DFT results

Formula & Theory & E$_f$ [eV per atom] & observed \\
\hline
B2 cesium hydride & vdW-DF-C09 & -0.46 & CsH (Fm-3m): formation enthalpy = -54.18 kJ/mol (298 K) \\